Simulation summary

Calculations on a surface Ru atom (bonded to 6 Al and 4 Ru, and to Cl and Al of the adsorbate; 0.1 Å above the adsorbate-free surface's top heavy atom) beside reacted AlCl3 (split into AlCl2 (on Ru) and Cl (on Al and Ru)) on bare RuAl(110) (coverage 1.00 per nm²) with r²SCAN+rVV10 (remark: other products may be lower) yield a shortest Ru-Al bond distance of 2.54 Å, a maximum bond distance r_max(Ru–Al) of 2.68 Å, a min. Ru-Ru bond distance of 2.94 Å, a d_max(Ru–Ru) of 3.14 Å, a Ru(surface)-Cl(adsorbate) bond distance of 2.51 Å and a Ru(surface)-Al(adsorbate) bond distance of 2.67 Å.